Simulation summary

Crystal; Space group; System; Theory; Remark; Cell spin magnetic moment [μB]; Largest single-site spin moment (m_max) [μB]
Ga7FeSe8; Cm; middle pair; PBEsol; doubtful: the moment doesn't fit the electron count, so bands are partly filled on this k-mesh; 6.886; 2.836
Mo1 O12 W3; No. 75; substitutional vanadium impurity at the W site (site 1 of 3), 1 in 6; LDA; doubtful: the moment doesn't fit the electron count, so bands are partly filled on this k-mesh; 0.564; 0.075